GGA-PBEsol predicts that the band of the Si-O stretch of OH bonded to Si (one mode per cell) at the reacting site before the step O-HfCl(OH)2* + H2O → O-Hf(OH)3* + HCl (earlier: HfCl4 binds at O-H and loses Cl as HCl, then H2O replaces the grafted group's Cl with OH, releasing HCl (twice)) on Q³ α-cristobalite SiO2(101) surface (4.9 SiOH nm⁻²) (in-plane cell area of 1.6 nm²) (remark: not checked against measurements; rough, from few k-points) has an infrared intensity (per cell, summed over both in-plane directions) of 150 km/mol. G0W0@ωB97X-D3(BJ)//ωB97X-D3(BJ) predicts that gaseous AlH2I (name: dihydridoiodoaluminium) (remark: not checked against measurements) has a binding energy of occupied level 2 (counted from the highest, with levels of like energy grouped) of 10.3 eV, a binding energy of occupied level 3 (counted from the highest, with levels of like energy grouped) of 11.4 eV, a binding energy of occupied level 4 (counted from the highest, with levels of like energy grouped) of 12.0 eV, a binding energy of occupied level 5 (counted from the highest, with levels of like energy grouped) of 14.9 eV and a binding energy of occupied level 6 (counted from the highest, with levels of like energy grouped) of 21.2 eV. r2SCAN+rVV10 gives the band of the Ga-O stretch of O bonded to Ga and Si (one mode per cell) at the reacting site before the step O-H* + O-SiH2(NHtBu)* → (O)2SiH2* + tBuNH2 (earlier: SiH2(NHtBu)2 binds at O-H and loses NHtBu as tBuNH2) on amorphous InGaZnO4 with 6.9 OH/nm² (in-plane cell area of 1.2 nm²) (remark: such values missed their lab check in r2SCAN+rVV10; one small patch, and a learned potential made the glass) a harmonic wavenumber of 534 cm-1. optB88-vdW on rev-vdW-DF2 geometries predicts that an ordered monolayer of the carboxylic acid C12H25NO2 (R-COOH → RCOO* + ½ H2, R = 11-aminoundecyl) on bare Ni(111) (remark: not checked against measurements; a small difference, which magnifies errors) has a reaction energy per added molecule (on going from 3.85 to 4.81 per nm², negative if favourable) of -2.6 eV and a reaction energy per added molecule (on going from 4.81 to 5.50 per nm², negative if favourable) of -2.0 eV. GGA-PBEsol predicts that the tetragonal (P42/nmc) phase of Hf0.5Zr0.5O2 doped with Na on 6.25% of cation sites, with 4.69% of the O sites vacant for charge compensation (stress-free, Hf15Zr15Na2O61 SQS supercell, one configuration) (remark: not checked against measurements; the tetragonal cell is distorted, and is tetragonal only on average) has a mean optical permittivity of 5.16. r2SCAN+rVV10//rev-vdW-DF2 predicts that the step NH3* → NH2* + H* on COD-precovered Ru(0001) (1.3 COD/nm²) (1.59 nm² cell, cod: 1,5-cyclooctadiene) (remark: not checked against measurements) has a reaction energy (each species adsorbed separately) of -0.30 eV. ωB97X-D3(BJ) predicts that the TS of the protolysis SiF4(g) + HN(CH3)2(g) → SiF3N(CH3)2(g) + HF(g) (reaction path with 2S+1 = 1) has a Si-F distance (breaking bond) of 2.19 Å, a Si-F Mayer bond order (breaking bond) of 0.36, a H-N distance (breaking bond) of 1.29 Å, a H-N Mayer bond order (breaking bond) of 0.43, a Si-N distance (forming bond) of 1.79 Å and a Si-N Mayer bond order (forming bond) of 0.94. optB88-vdW//rev-vdW-DF2 predicts that the reaction Hf(CH3O)(MeCp)(CH3)* → Hf(CH3O)(MeCp)* + CH3* on Si-terminated HfSi(210) (axes b < c < a) (remark: the same calculation in rev-vdW-DF2 missed its lab check) has an activation barrier from the adsorbed reactant of 0.94 eV. LAK on r2SCAN geometries predicts that a Ga atom (with a share of the trapped electrons; neighbours O at 1.92, 2.03, 2.10 and 2.14 Å; nearest metal Ga at 2.52 Å; 2.58 Å from the defect) at an O vacancy holding one H (charge -1; as H on metal; the missing O was bonded to 3 Ga; nearest metals Ga at 2.0 Å, Ga at 2.0 Å, Ga at 2.6 Å, Ga at 2.7 Å and Ga at 3.0 Å) in amorphous Ga2O3 (remark: such values missed their lab check; a learned potential made the glass; metals trap two of the electrons; the sign means little, as η is near 1) has a quadrupole coupling C_Q of ⁷¹Ga of 27.1 MHz and a field-gradient asymmetry η of 0.92. B3LYP-D4/C-PCM gives the intermediate in the aqueous cleavage of the Si-O bond of Si(OH)3-OCH3 (a cluster model of deposited SiO2) by water (helped by H3PO4) (3 further explicit waters, etchant at 1 mol/L, associative path; at this point: adduct) a Si-O distance (bond to the leaving group) of 1.903 Å. DD-r2SCAN predicts that Pb on Al's site in alpha-Al2O3 (R-3c) (net spin 1 μB at charge 0 and 0 μB at charge -1) has a mass-weighted displacement ΔQ between the charge states (0/-1) of 2.37 amu^½ Å and a largest displacement of an atom between the charge states (0/-1) of 0.14 Å. r²SCAN gives Sb on Se's site in MgZn3Se4 (P-43m) (an ordered alloy) (remark: the spin is unsure) a unpaired electrons (charge +4) of 1, a unpaired electrons (charge +3) of 0.0, a unpaired electrons (charge 0) of 1, a unpaired electrons (charge -1) of 0.0, a local moment on the Sb atom (charge +4, in its PAW sphere) of 0.32 μB and a local moment on the Sb atom (charge 0, in its PAW sphere) of 0.28 μB.